First-principles data

crystal & symmetry & functional & remark & result \\
\hline
trigonal Br$_{6}$CsGaZr & P$\bar{3}$1c, #163 & r2SCAN+rVV10 & - & calculated min. direct gap 2.32 eV \\
Y2IrZnC & P4/mmm & DFT (r2SCAN) & - & σ$_{abs}$/V for a small spherical nanoparticle in water at λ = 400–700 nm 16 μm²/μm³; σ$_{abs}$/V for a small spherical nanoparticle in water at λ = 700–1350 nm 7.6 μm²/μm³ \\
LaCeAl2O6 & P4/mmm & r2SCAN+U & - & Ce magnetic moment 0.97 μB \\
Sr2Rh2Cu15 & R-3m & DFT (r2SCAN) & - & ε$_{1}$ at 633 nm -7.6; ε$_{2}$ at 633 nm 19 \\
tetragonal Eu$_{2}$MgO$_{6}$W & I4/m, #87 & hybrid DFT (HSE06) & - & calculated min. direct gap 1.33 eV \\
tetragonal Ni$_{2}$P$_{2}$Tm & I4/mmm, #139 & DFT (r2SCAN) & - & color coordinate L* 72; CIELAB a* 3; colour coordinate b* 0.00; CIELAB chroma 3 \\
rhombohedral Ta$_{3}$W & R$\bar{3}$m, #166 & DFT (r2SCAN) & - & ε″ (interband, 0.5 eV) 38; ε″ (interband, 0.75 eV) 13; ε″ (interband, 1 eV) 7.5; ε″ (interband, 1.25 eV) 6.8; ε″ (interband, 1.5 eV) 8.0; ε″ (interband, 2 eV) 14 \\
NiPd4ZnGa2 & P4/mmm & DFT (r2SCAN) & - & average atomic basin volume of nickel from Bader analysis 11.3 Å^3; average atomic basin volume of palladium from Bader analysis 16.2 Å^3; average atomic basin volume of zinc from Bader analysis 10.8 Å^3; average atomic basin volume of gallium from Bader analysis 11.7 Å^3 \\
hexagonal S$_{4}$Ti$_{3}$ & P6$_{3}$/m, #176 & DFT (r2SCAN) & - & Ti 3d projected DOS at the Fermi level (states/eV per Ti atom) 0.55; S 3p projected DOS at the Fermi level (states/eV per S atom) 0.037 \\
trigonal Cl$_{9}$Mn$_{2}$SrTl$_{3}$ & P$\bar{3}$m1, #164 & r2SCAN+U+rVV10 & - & centre of gravity of the occupied Cl 3p states with respect to the top of the valence band -1.89 eV \\
orthorhombic Ru$_{5}$Ti$_{6}$V & Immm, #71 & DFT (r2SCAN) & - & minimum titanium–ruthenium bond distance d$_{min}$ 2.65 Å; minimum titanium–vanadium bond distance d$_{min}$ 2.68 Å \\
Y4Ni3Ge & Pmm2 & DFT (r2SCAN) & - & shear modulus 24.9 GPa; Young's modulus (Y) 67.7 GPa; lateral contraction ratio ν 0.36; crystallographic density D$_{x}$ 5.99 g/cm³; bulk modulus 79.7 GPa; A^U 0.55 \\
monoclinic Ce$_{2}$N$_{6}$PmSm$_{3}$ & C2/m, #12 & DFT (r2SCAN) & - & minimum cerium–nitrogen bond distance d$_{min}$ 2.50 Å; minimum samarium–nitrogen bond distance d$_{min}$ 2.51 Å; minimum promethium–nitrogen bond distance d$_{min}$ 2.55 Å \\
monoclinic Ba$_{5}$Bi$_{2}$P & C2/c, #15 & r2SCAN+rVV10 & metallic, and in good metals electrons carry most of the heat & B/G ratio 2.16; longitudinal elastic wave velocity (v$_{l}$) 2.76 km/s; v$_{t}$ 1.48 km/s; average sound velocity 1.65 km/s; Debye temperature θ$_{D}$ 139 K; minimum phonon thermal conductivity 0.26 W m-1 K-1 \\
hexagonal AuInPd$_{3}$Sr & P$\bar{6}$m2, #187 & DFT (r2SCAN) & - & cell volume per atom 20 A^3/atom \\
orthorhombic Ag$_{5}$Ca$_{2}$Zn & Cmcm, #63 & DFT (r2SCAN) & - & E$_{f}$ -0.2 eV per atom \\
hexagonal HgSnYb & P6$_{3}$mc, #186 & DFT (r2SCAN) & - & bandgap calculated with spin–orbit coupling (SOC) 0.00 eV \\
orthorhombic Ca$_{2}$GaNiRh & Imm2, #44 & DFT (r2SCAN) & - & ε$_{1}$ at 633 nm -0.51; ε$_{2}$ at 633 nm 14 \\
HgMnSe2 & R-3m & r2SCAN+rVV10 & - & mercury 5d occupation number per atom 10; occupied Hg 5d band center relative to the Fermi level -5.77 eV; manganese 3d occupation number per atom 5.3; occupied Mn 3d band center relative to the Fermi level -3.66 eV; selenium 4p occupation number per atom 4.6; occupied Se 4p band center relative to the Fermi level -3.35 eV \\
GaCr(BO3)2 & R-3 & r2SCAN+U & - & shear modulus 122 GPa; Young's modulus (Y) 308 GPa; lateral contraction ratio ν 0.26; crystallographic density D$_{x}$ 4.61 g/cm³; bulk modulus 208 GPa; A^U 0.58 \\
Zr3TiCu2 & P4/mmm & DFT (r2SCAN) & - & Cu quadrupolar coupling constant C$_{Q}$ (absolute value) 7.46 MHz; highest-frequency Cu NQR line 3.73 MHz \\
ZnSnO2 & C2/m & hybrid DFT (HSE06) & - & calculated min. direct gap 2.81 eV; bandgap calculated with spin–orbit coupling (SOC) 2.39 eV; calculated E$_{g}$^dir (with SOC) 2.81 eV \\
C16H20INO2 & P-1 & r2SCAN+rVV10 & - & energy separation ΔE to the next valence band 0.31 eV \\
trigonal Br$_{6}$CaCdCs$_{2}$ & P$\bar{3}$m1, #164 & r2SCAN+rVV10 & - & average electron effective mass 0.50 m₀ \\